First-principles data

DFT-r2SCAN gives a V(P)⁰ center (next to 4 B) in AlB2P3 (Pmm2, orthorhombic) (vs. pure elements, 48 atoms/cell) an E_f of 5.06 eV. DFT-HSE06 gives a neutral Sn vacancy in CaCuSn (P31m) (27-atom cell, from the pure elements) (remark: doubtful: it includes the strain energy of another functional's geometry) an E_f of 1.70 eV. PET-OMat-S (machine-learned potential) predicts that a V(Ca)⁰ center (next to 1 As, 3 Br and 2 P) in Ca4PAsBr2 (P2/m, monoclinic) (vs. pure elements, 32 atoms/cell) has an E_f of 4.38 eV. DFT-PBEsol gives a V(Zn)⁰ center (site 2 of 3) in Zn5Ir6Ge (Cmmm, orthorhombic) (vs. pure elements, 36 atoms/cell) an E_f of 2.98 eV. DFT (LDA) predicts that a neutral Hf-on-Ta antisite in HfTaS2Te2 (P3m1) (24-atom cell, from the pure elements) (remark: doubtful: it includes the strain energy of another functional's geometry) has an E_f of -1.84 eV. AM05 gives a Na(Cd)⁰ center in CdNa6Ge2 (C2/m, monoclinic) (vs. pure elements, 36 atoms/cell) (remark: doubtful: it includes the strain energy of another functional's geometry) an E_f of 0.65 eV. DFT-PBEsol gives a Vac(F)⁰ center (site 3 of 5) in VLi3OF5 (P1, triclinic) (vs. pure elements, 30 atoms/cell) an E_f of 5.19 eV. r2SCAN+D3(BJ) predicts that a neutral Ag vacancy (site 2 of 3) in CsAg3F6 (P1) (30-atom cell, from the pure elements) (remark: doubtful: it includes the strain energy of another functional's geometry) has an E_f of 0.79 eV. DFT-HSE06 predicts that a neutral Au-on-Rh antisite in Y3Rh2AuIn3 (P31m) (27-atom cell, from the pure elements) (remark: doubtful: it includes the strain energy of another functional's geometry) has an E_f of -0.04 eV. PBEsol+D3(BJ) gives a Li(i)⁰ center in Al2BaS2Se2 (Cccm, orthorhombic) (vs. pure elements, 42 atoms/cell) (remark: doubtful: it includes the strain energy of another functional's geometry) an E_f of 0.53 eV. DFT-PBEsol predicts that a V(S)⁰ center in Cd4SSeTe2 (Pmm2, orthorhombic) (vs. pure elements, 32 atoms/cell) has an E_f of 2.56 eV. optB88-vdW gives a V(Sr)⁰ center (11-fold site) in Ga2RhSr6 (P31m, trigonal) (vs. pure elements, 27 atoms/cell) (remark: doubtful: it includes the strain energy of another functional's geometry) an E_f of 1.31 eV. MS2 predicts that a V(Ge)⁰ center in GaLaGe (P3m1, trigonal) (vs. pure elements, 24 atoms/cell) (remark: doubtful: it includes the strain energy of another functional's geometry) has an E_f of 1.83 eV. DFT-PBEsol predicts that a neutral In vacancy (site 1 of 4) in In4Al4PAs7 (R3m) (48-atom cell, from the pure elements) (remark: doubtful) has an E_f of 3.09 eV. PET-OMat-S (machine-learned potential) predicts that a neutral Pt vacancy (next to 11 Pt and 1 Sb) in Pt8Sb (I4/mmm) (27-atom cell, Sb-rich) has an E_f of 0.73 eV. DFT (LDA) predicts that a V(Au)⁰ center in Ga5AuLa (P4/mmm, tetragonal) (vs. pure elements, 28 atoms/cell) (remark: doubtful: it includes the strain energy of another functional's geometry) has an E_f of 1.94 eV.